Calculated properties

LaO<sub>2</sub>Tl (R-3m) by r2SCANh -> high-frequency relative permittivity 5.59, lowest Γ-point optical vibrational wavenumber -48 cm⁻¹, maximum phonon frequency ω<sub>max</sub> at Γ (with NAC) 439 cm⁻¹
Na2N (I4/mmm) by r2SCAN+rVV10 -> theoretical density 1.45 g cm⁻³, formation energy with respect to competing phases 69 meV/atom, cohesive energy of the solid 2.39 eV/atom, DOS at E<sub>F</sub> 0.45 per eV per atom
Rb2Ni2(SO4)3 (P213) by r2SCAN+U (remark: the magnetic order is undecided) -> net magnetization 0.00 μ_B/atom
Ba<sub>4</sub>Bi<sub>3</sub>HgO<sub>12</sub> (R-3) by r2SCAN+rVV10 -> polarization-dependent reflectance difference (555 nm) 3 points
Hf<sub>3</sub>Ni<sub>2</sub>Ti (Fd-3m) by r2SCAN -> modulus of rigidity 57 GPa, E-modulus 150 GPa
Hf<sub>2</sub>N<sub>2</sub>O (11-3) surface (P1) by r2SCAN+rVV10 -> surface formation energy 1.72 J m⁻²
Ba4Y3AgAl4O15 (P63mc) by r2SCAN -> a-axis lattice thermal conductivity at 300 K (r2SCAN, phonon BTE) 1.09 W m⁻¹ K⁻¹, b-axis lattice thermal conductivity at 300 K from the Boltzmann transport equation with r2SCAN 1.09 W m⁻¹ K⁻¹, phonon thermal conductivity along the c axis at 300 K from r2SCAN Boltzmann transport calculations 1.35 W m⁻¹ K⁻¹, phonon mean free path at 50% cumulative lattice thermal conductivity at 300 K (BTE, r2SCAN) 4.8 nm, r2SCAN-BTE orientationally averaged lattice thermal conductivity at 300 K in the isotopically pure limit 1.17 W m⁻¹ K⁻¹, four-phonon (4ph) share of scattering among the phonons responsible for heat transport at 300 K from the Peierls–Boltzmann equation in r2SCAN 12.8 %
Cs2Pd3PtSe6 (R-3m) by r2SCAN -> ΔH<sub>f</sub> -0.77 eV/atom
wurtzite BeS (P63mc) by r2SCAN+rVV10 -> ΔH<sub>f</sub> -1.23 eV/atom [measured: BeS (F-43m): formation enthalpy = -238 kJ/mol (298 K)]
SrCrF5 (C2/c) by r2SCAN+U -> modulus of rigidity 27 GPa, E-modulus 71 GPa
VOF3 (I41/a), temperature: 300 by r2SCAN -> r2SCAN-BTE phonon thermal conductivity at 300 K, maximised over all directions 1.12 W m⁻¹ K⁻¹, r2SCAN-BTE orientationally averaged lattice thermal conductivity at 300 K in the isotopically pure limit 0.95 W m⁻¹ K⁻¹, four-phonon (4ph) share of scattering among the phonons responsible for heat transport at 300 K from the Peierls–Boltzmann equation in r2SCAN 25.0 %, phonon mean free path at 50% cumulative lattice thermal conductivity at 300 K (BTE, r2SCAN) 8.2 nm, a-axis lattice thermal conductivity at 300 K (r2SCAN, phonon BTE) 1.12 W m⁻¹ K⁻¹, b-axis lattice thermal conductivity at 300 K from the Boltzmann transport equation with r2SCAN 1.12 W m⁻¹ K⁻¹
RuBeSi (I4mm), temperature: 300 by Boltzmann equation in r2SCAN (remark: without scattering by electrons) -> r²SCAN-calculated mean κ<sub>ph</sub> at 300 K 26.3 W m⁻¹ K⁻¹, minimum principal component of κ<sub>ph</sub>(300 K) from the BTE at the r²SCAN level 24.42 W m⁻¹ K⁻¹, ratio of κ<sub>L</sub> in the most conductive direction to that in the least conductive at 300 K (Boltzmann transport, r²SCAN) 1.12